Simulation summary

When the reaction O-B(OMe)2* + H2O → O-B(OH)(OMe)* + MeOH (co-reactant's ligand exchange; following O-H* + B(OMe)3 → O-B(OMe)2* + MeOH; the grafted B is bonded to one O of the surface) on α-cristobalite SiO2(101) slab with 4.9 single Si–OH groups per square nanometer of surface (calculated in a cell of 1.63 square nanometers) is calculated with HSE06-D3(BJ)//r2SCAN+rVV10 with a ωB97M-V cluster correction (remark: not checked against measurements), the reactant adsorption energy (negative if bound) is -0.74 eV, the net energy change from isolated reactants to isolated products is 0.35 eV, the energy change on going from infinitely separated reactants to surface-bound products, before any desorb is -0.41 eV and the E_des of the gas-phase product is 0.75 eV.